AlZnMg2 in P6_3/mmc, #194; PET-OMat-S (machine-learned potential); enthalpy of formation: 0.03 eV atom⁻¹
V2Ru3Ir3 in R-3m, +1.8% shear strain between [0001] and [11-20]; HSE12s; calculated energy gap: 0.00 eV